Computed values

With PBEsol on r2SCAN+rVV10 geometries, we obtain for the Al_Ti defect at a head-to-tail 90° (101) domain wall in tetragonal PbTiO3 (DW area 89 Å² per defect, defect charge state -1, frac. coords. (0.5, 0.5, 0.5) in the nonpolar parent cell) (remark: not checked against measurements; a lower bound) an intrinsic domain-wall motion barrier (no defect) for the same wall area of 0.047 eV.
Calculations on the Ta solute–vacancy exchange jump into a neighboring Mo site of Mo (No. 229) (jump distance 2.73 Å, fractional displacement (0.5, 0.5, 0.5)) with GGA-PBEsol (remark: not checked against measurements) yield an energy barrier E_b of 1.30 eV.
With binary-encounter-Bethe (BEB) theory on Hartree-Fock orbitals with an ωB97M-V threshold, we obtain for gaseous TeHMe (name: hydrido(methyl)tellurium) (remark: not checked against measurements) a peak total electron-impact ionisation cross-section of 8.84 Å² and an electron impact energy at maximum σ_ion of 58 eV.
With rev-vdW-DF2, we obtain for the loss of one Cl atom from adsorbed Al(CH3)Cl to the Rh(211) surface, leaving Al(CH3)* and Cl* (remark: this method puts whole depositions too far uphill) a reaction energy relative to isolated adsorbed species, without coadsorbate interactions of -0.50 eV.
Calculations on brittle cleavage parallel to the (111) crystallographic plane of AuAl2 (No. 225) (CaF2 prototype, two Al-terminated surfaces, initial interplanar distance 1.73 Å at the cleavage plane) with r²SCAN (remark: not checked against measurements) yield a relaxed cleavage energy (sum over both faces, 1×1 cell) of 2.46 J/m², an unrelaxed work of separation (both surfaces combined) of 2.52 J/m², a critical cleavage stress σ_c for rigid separation of 17.5 GPa, a separation δ at maximum traction of 0.49 Å and a rigid separation energy per cut bond of 0.49 eV.
With CCSD(T)//ωB97X-D3(BJ), we obtain for the ligand-exchange pathway from HfCl4 + AlH3 to HfHCl3 + AlH2Cl in the gas phase (remark: not checked against measurements) a Δ_rH(298 K) of 36.2 kJ/mol.
With PBEsol ΔSCF on r2SCAN+rVV10 geometries, we obtain for an N atom (bonded to 2 C and Si) of gaseous (dimethylamino)silane (SiH3(NMe2)) (isolated, in vacuum) a N 1s BE (vs. E_vac, one-point calibration to experiment) of 404.51 eV and a N 1s CLS relative to N coordinated to 3 H in an isolated NH3 molecule of -1.01 eV.
Calculations on CaTiO3 perovskite ((001)-oriented film under +1% epitaxial strain, P21 symmetry, pseudocubic axes a ≤ b, monodomain at 0 K and fixed strain) with LDA (remark: the same calculation in r2SCAN+rVV10 missed its lab check; functionals disagree on how polar it is; the cell is polar, so this may be a frozen ferroelectric's response; its symmetry isn't settled; r2SCAN+rVV10 overestimates undoped CaTiO3's permittivity) yield a ΔD/(ε_0 ΔE) normal to the film between E = ±1 MV/cm of 115, a P(1 MV/cm) − P(0) along the film normal of 10.08 μC/cm² and an energy density ∫E dP on charging to 1 MV/cm along the surface normal of 4.56 J/cm³.
Calculations on AlHCl2 adsorbed on Cu(111) with rev-vdW-DF2 yield a ΔZPE of adsorption of 0.01 eV, a net Bader charge of the adsorbate of 0.11 e, a work function change upon adsorption at one adsorbate per 0.9 nm² of 0.47 eV and an ω_max of the adsorbate (harmonic) of 1371 cm⁻¹.
Calculations on the etch step (*O)Si(CH3)3 + HF(g) → *OH + SiF(CH3)3(g) (HF breaking the last Si-O back bond) on methyl-capped low-cristobalite SiO2(101) with 2.4 trimethylsiloxyl groups and 2.4 OH per nm² (1.63 nm² supercell) with r2SCAN+rVV10 yield a Bader charge on the reacting O atom in the transition state of -1.54 e, a Bader charge on the reacting Si atom in the transition state of 3.02 e, a Bader charge on the reacting F atom in the transition state of -0.85 e and a Bader charge on the reacting H atom in the transition state of 0.67 e.
With HSE06 ΔSCF on r2SCAN geometries, we obtain for a Zn atom (neighbours O at 1.97, 1.99 and 2.03 Å; H at 1.59 Å; nearest metal Zn at 2.75 Å; 1.59 Å from the defect) at an O vacancy holding one H (charge -1; as H on metal; the missing O was bonded to 1 In and 3 Zn; nearest metals Zn at 1.5 Å, Zn at 1.7 Å, Zn at 1.8 Å, Zn at 2.6 Å and Zn at 2.9 Å) in a-InZnO (In:Zn = 1:3) (remark: not checked against measurements; a learned potential made the glass; metals trap two of the electrons, and in HSE06 such forms are almost never as stable as charge +1; without the cell's charged background, about 0.2 eV higher per unit of positive charge) a ΔE_B(Zn 2p) with respect to the pristine-film Zn average of -0.16 eV.
With r2SCAN+rVV10, we obtain for an N atom (bonded to 2 C; accepting an H bond from N) of gaseous N,N'-dimethyl-2,4-pentanediimine (enamine) (Hnacnac) (isolated, in vacuum) a shortest N–C bond of 1.30 Å, a largest bonded N–C distance of 1.45 Å and a d(H···A) of the H-bond accepted from N of 1.76 Å.
With B2GP-PLYP-D3(BJ)//ωB97X-D3(BJ), we obtain for the gas-phase dissociative ionization e⁻ + Si(nPr)Cl → SiCl + nPr⁺ (rearranged) + 2 e⁻ (remark: not checked against measurements) a thermodynamic threshold energy at 0 K of 10.10 eV.
With HSE, we obtain for a threefold-coordinated Si atom with one dangling bond and three Si neighbours, near the interface between HfSiO4 and Si(001) (0.5 Å into the Si from interface 2, the lower (001) face of Si against HfSiO4, total charge +1, reaction: Si-H + H on an anion → bare Si + H2) (remark: one path at one site in one model; the H2 is bound to the site; the reactants have a lower arrangement; this method missed its lab check) a forward activation energy of 1.20 eV and an energy of the final state relative to the initial state of 1.14 eV.
Calculations on the gas-phase dissociative electron attachment e⁻ + SeO2Br2 → SeO2Br + Br⁻ with r2SCAN-D4//ωB97X-D3(BJ) (remark: not checked against measurements) yield a thermodynamic threshold energy at 0 K of -1.88 eV.
With RPBE//rev-vdW-DF2, we obtain for Al(C2H5)3I* → Al(C2H5)3* + I* on Al/Sc-terminated Al3Sc(111) (remark: this method puts whole depositions too far uphill) a reaction energy relative to isolated adsorbed species, without coadsorbate interactions of -0.19 eV.